When Zr4NiGa (P4/mcc) (pressure: 12 GPa) is calculated with r2SCAN, the DOS within ~0.4 eV of EF is 1.041 states/eV per atom. When BaSrZrTaO6 (P4/nmm) is calculated with r2SCAN+SOC, the DOS within ~0.4 eV of EF is 0.198 states/eV per atom. We ran HSE06 on Ca2CdPt4Ge3 (P-4m2) and found that its calculated Eg is 0.0 eV. When TiNi3Ge2 (P63/mmc) (uniaxially strained by -2.4% along [0001]) is calculated with PBEsol, the DOS within ~0.4 eV of EF is 0.681 states/eV per atom, the energy relative to the unstrained structure is 5.500 meV per atom and the uniaxial normal stress (compression negative) is -5.813 GPa. When MgCdHgSe3 (C2221) is calculated with r2SCAN+D4, the mh* (harmonic average over directions) is 0.285 m_0. We ran MACE-MPA-0 (machine-learned potential) on BeAs2 (C2/c) ((001) in-plane biaxial strain of -1.6%) and found that its energy relative to the unstrained structure is 3.676 meV per atom and its average in-plane normal stress (+ tensile, − compressive) is -1.895 GPa. We ran PBEsol on BaAl2Mn2O8 (P-3) and found that its magnetization M is 0.5 Bohr magnetons per atom. When YAgSe2 (P-421m) is calculated with r2SCAN, the electron effective mass is 0.38 m_0.